Simulation summary

With DFT-r2SCAN, we obtain for the (010) surface of InAl3As3Sb (space group Cm) (4.2 Å film) an electron affinity of 3.6 eV.

With r²SCAN+rVV10, we obtain for a 2D slab of TeAsCl (space group P63mc) (3 monolayers) a theoretical VBM–CBM gap of 0.0 eV.

With TM, we obtain for the point defect Sc_Ni in Ni3In (space group Pm-3m) (1 in every 24 substituted) a density of states within about 0.4 eV of the Fermi energy of 0.972 states/eV per atom, a spin polarization around the Fermi energy of -21.26 %, a net spin magnetization integrated over the cell of 3.461 Bohr magnetons and a highest spin moment of any atom of 0.344 Bohr magnetons.

With r²SCAN-L, we obtain for a neutral Ta vacancy in Zr5TaC2N4 (space group P-6m2) (48-atom cell, from the pure elements) (remark: doubtful: it includes the strain energy of another functional's geometry) a formation energy E_f of 3.6 eV.

With DFT-PBEsol, we obtain for a thin (001)-oriented layer of Au3Cu2 (film thickness ca. 13 Å, Miller indices {111} in the underlying tetragonal lattice, Zn substitution at the outermost Au positions) a density of states within about 0.2 eV of the Fermi energy of 0.290 states/eV per atom.

With vdW-DF2, we obtain for a (100)-oriented surface of Np2Pt2In (space group P4/mbm) (7.6 Å thick film) (remark: not the ground state) a density of states within about 0.2 eV of the Fermi energy of 1.306 states/eV per atom, a spin polarization around the Fermi energy of 51.02 % and a highest spin moment of any atom of 3.932 Bohr magnetons.

With SG4, we obtain for a (11-20)-oriented surface of CrMoCN (space group P-3m1) (4.1 Å thick film) a theoretical VBM–CBM gap of 0.0 eV.

With r²SCAN+SOC, we obtain for the point defect In_Nb (6-fold site) in Nb3B2 (space group P4/mbm) (1 in every 18 substituted) a density of states within about 0.4 eV of the Fermi energy of 0.338 states/eV per atom.

Calculations on the point defect B_C in Nb2AuC (space group P63/mmc) (1 in every 8 substituted) with r²SCAN-L yield a density of states within about 0.4 eV of the Fermi energy of 0.571 states/eV per atom.

With r²SCAN+D3(BJ), we obtain for the point defect Ag_In in MgAuIn (space group F-43m) (1 in every 16 substituted) (remark: doubtful) a substitutional energy of 0.8 eV.

With DFT-r2SCAN, we obtain for the neutral point defect Ag_In (next to 3 Ag, 3 Au, 3 In and 2 Ni) in NiAuAgIn2 (space group P3m1) (30-site supercell) a density of states within about 0.4 eV of the Fermi energy of 0.469 states/eV per atom.

Calculations on Sr3PbTe4 (space group Pmmm) with DFT-r2SCAN yield an a of 4.715 Å, a unit-cell parameter b of 6.671 Å and a c-axis lattice parameter of 9.441 Å.